We ran DFT (r2SCAN) on Al5Fe6Ga (Cmmm) and found that its worst-axis resistivity scaling figure of merit ρ0 × λ is 48.4 ×10⁻¹⁶ Ω m². When Na4O5Re (P-1) is calculated with DFT (r2SCAN), the V/N is 11.8 Å³ per atom. We ran DFT (r2SCAN) on Li5SnAs3 (C2/c) and found that its dip position in the reflection spectrum is 440 nm and its reflectance at the dip is 26 %. We ran r²SCAN+U+rVV10 on NiSb2F12 (P-1) and found that its stiffness coefficient c24 is 1.5 GPa, its stiffness coefficient c25 is -0.8 GPa, its stiffness coefficient c26 is 0.5 GPa, its stiffness coefficient c34 is -0.2 GPa, its stiffness coefficient c35 is -2.4 GPa and its stiffness coefficient c36 is 1.3 GPa. We ran DFT (r2SCAN) on CaCo2Ga (R-3m) and found that its small-sphere absorption in water over the 400–700 nm range is 22 μm²/μm³ and its small-sphere absorption in water over the 700–1350 nm range is 6.3 μm²/μm³. We ran DFT (r2SCAN) on Bi2IrRhZr2 (Pm) and found that its E above hull is 0.0 meV per atom, its E_coh per atom is 5.56 eV atom⁻¹, its calculated density is 11.21 g/cm³ and its formation energy per atom including spin-orbit coupling is -0.757 eV atom⁻¹. When AgAsS (Pnma) is calculated with DFT (r2SCAN), the stiffness coefficient c11 is 87.3 GPa, the stiffness coefficient c12 is 34.6 GPa, the stiffness coefficient c13 is 55.5 GPa, the stiffness coefficient c22 is 63.3 GPa, the stiffness coefficient c23 is 41.5 GPa and the stiffness coefficient c33 is 77.2 GPa. When MgO6Ru2 (P42/mnm) is calculated with DFT (r2SCAN), the shear modulus of elasticity is 86.2 GPa, the tensile modulus is 227 GPa, the Poisson coefficient is 0.31, the calculated density is 5.60 g/cm³, the bulk modulus under hydrostatic loading is 201 GPa and the universal anisotropy index A^U is 3.1. When HITeTi (R3m) is calculated with r²SCAN+rVV10, the nearest-neighbour Ti–H distance is 2.08 angstrom, the nearest-neighbour Ti–Te distance is 2.79 angstrom and the nearest-neighbour H–I distance is 2.86 angstrom. When C8H12NO5PS2 (P21/m) is calculated with r²SCAN+rVV10, the E_form is -0.44 eV atom⁻¹. We ran DFT (r2SCAN) on CdF8Hg2Pb (I-4m2) and found that its E above hull is 7 meV per atom, its E_coh per atom is 3.05 eV atom⁻¹, its calculated density is 8.28 g/cm³ and its formation energy per atom including spin-orbit coupling is -2.023 eV atom⁻¹. We ran DFT (r2SCAN) on As2BaNbRu (I-4m2) and found that its worst-axis resistivity scaling figure of merit ρ0 × λ is 111 ×10⁻¹⁶ Ω m². When B2FeO6Pb (R-3) is calculated with hybrid DFT (HSE06), the calculated E_gap is 0.56 eV. We ran hybrid DFT (HSE06) on Br8CsSr2Y (P2/m) and found that its calculated E_gap is 4.79 eV. We ran DFT (r2SCAN) on Hf2NiGe2 (C2/m) and found that its real dielectric function ε1(633 nm) is 6.7 and its Im(ε) at 633 nm is 21. We ran r²SCAN+rVV10 on Cs4H8K3Rb (R-3m) and found that its E above hull is 18 meV per atom, its E_coh per atom is 1.87 eV atom⁻¹ and its calculated density is 2.86 g/cm³. When O4PdTi (Cmmm) is calculated with DFT (r2SCAN), the average QTAIM charge of Pd is 1.62 e, the average QTAIM charge of Ti is 2.37 e and the average QTAIM charge of O is -1.00 e. We ran DFT (r2SCAN) on AlLa2Ni4Si3 (P-4m2) (remark: metallic, and in good metals electrons carry most of the heat) and found that its K/μ is 2.33, its longitudinal elastic wave velocity (vl) is 5.57 km s⁻¹, its shear-wave speed cs is 2.91 km s⁻¹, its average sound velocity is 3.26 km s⁻¹, its θ_Debye is 382 K and its minimal lattice thermal conductivity (k_min) is 0.98 W/m·K. We ran r²SCAN+U+rVV10 on Br6In3Ti (P21/c) and found that its average Bader volume per In atom is 29.9 Å³, its average Bader volume per Ti atom is 10.5 Å³ and its average Bader volume per Br atom is 35.6 Å³. We ran r²SCAN+rVV10 on As3O2Sr6 (I4/mmm) and found that its V/N is 26.7 Å³ per atom. When AlZr2 (I4/mcm) is calculated with DFT (r2SCAN), the lightness in the CIE L*a*b* color space is 78, the CIELAB red-green coordinate a* is -3, the CIELAB b* (+ yellow, − blue) is 3 and the CIELAB chroma is 4. We ran DFT (r2SCAN) on C2SiV4 (Cmcm) and found that its stiffness coefficient c11 is 395 GPa, its stiffness coefficient c12 is 178 GPa, its stiffness coefficient c13 is 164 GPa, its stiffness coefficient c22 is 325 GPa, its stiffness coefficient c23 is 199 GPa and its stiffness coefficient c33 is 380 GPa. We ran hybrid DFT (HSE06) on Br3I3V2 (Pm) and found that its calculated Eg (direct) is 1.93 eV and its calculated Eg (with SOC) is 1.78 eV. We ran r²SCAN+rVV10 on C11H8BrN3O (P-1) and found that its average Bader volume per C atom is 9.5 Å³, its average Bader volume per H atom is 5.7 Å³, its average Bader volume per O atom is 16.8 Å³, its average Bader volume per N atom is 14.6 Å³ and its average Bader volume per Br atom is 34.6 Å³. We ran DFT (r2SCAN) on Ca2N2Rh (C2/m) and found that its Drude plasma frequency is 0.87 eV, its RMS Fermi velocity is 1.64 ×10⁵ m/s, its ρ0 × λ is 124 ×10⁻¹⁶ Ω m², its lowest free-carrier plasma energy is 0.44 eV, its Drude plasma energy (maximum over directions) is 1.29 eV and its ρ × λ (best axis) is 63.3 ×10⁻¹⁶ Ω m². We ran r²SCAN+rVV10 on C12H8BrClN2O4 (P-1) and found that its principal EFG component Vzz at the Br site is 74.2 ×10²¹ V/m², its electric field gradient asymmetry η at the bromine nucleus is 0.14, its magnitude of e²qQ/h at the Br site is 554 MHz, its highest pure quadrupole resonance frequency of bromine is 278 MHz, its principal EFG component Vzz at the Cl site is 36.9 ×10²¹ V/m² and its electric field gradient asymmetry η at the chlorine nucleus is 0.20. We ran r²SCAN+rVV10 on BaRuCl6 (C2/c) and found that its average spin moment ms per Ru site including the moments it induces is 2 μ_B. We ran r²SCAN+rVV10 on FrAuSiS3 (C2/m) and found that its electron DOS mass mde is 1.0 m_e, its 300 K effective density of conduction-band states NC is 2.5e+19 cm^-3, its energy distance from the lowest conduction band to the next is 0.51 eV, its mh* is 1.2 m_e, its m*_DOS,h is 1.1 m_e and its effective valence band density of states (300 K) is 3.1e+19 cm^-3. We ran DFT (r2SCAN) on HfRh6Ge4 (P-6m2) (remark: metallic, and in good metals electrons carry most of the heat) and found that its K/μ is 2.89, its longitudinal elastic wave velocity (vl) is 5.29 km s⁻¹, its shear-wave speed cs is 2.58 km s⁻¹, its average sound velocity is 2.89 km s⁻¹, its θ_Debye is 349 K and its minimal lattice thermal conductivity (k_min) is 0.96 W/m·K. We ran DFT (r2SCAN) on Ir2P2Sr (P3221) and found that its shear modulus of elasticity is 58.7 GPa, its tensile modulus is 155 GPa, its Poisson coefficient is 0.32, its calculated density is 9.54 g/cm³, its bulk modulus under hydrostatic loading is 142 GPa and its universal anisotropy index A^U is 0.54. We ran DFT (r2SCAN) on FeGa5Y (P4/mmm) and found that its average Bader volume per Y atom is 14.9 Å³, its average Bader volume per Fe atom is 13.6 Å³ and its average Bader volume per Ga atom is 18.7 Å³. We ran r²SCAN+rVV10 on Ba8Br4P3Sb (R-3m) and found that its E above hull is 20 meV per atom, its E_coh per atom is 4.15 eV atom⁻¹, its calculated density is 4.45 g/cm³ and its formation energy per atom including spin-orbit coupling is -1.824 eV atom⁻¹.